DFT results

- A-type lanthanum(III) oxide, nearest-neighbor H_i–O_i pair, charge state +1, at the O site with 6 La neighbors at 2.73 Å: r2SCAN meta-GGA Bader charge of La (one atom 4.1 Å from the defect's centre) 2.09 e, Bader charge of O (mean over 2 atoms 4.3 Å from the defect's centre) -1.37 e, Bader charge of La (one atom 4.3 Å from the defect's centre) 2.09 e, Bader charge of O (one atom 4.4 Å from the defect's centre) -1.37 e, Bader charge of La (one atom 4.4 Å from the defect's centre) 2.10 e, Bader charge of O (one atom 5.1 Å from the defect's centre) -1.35 e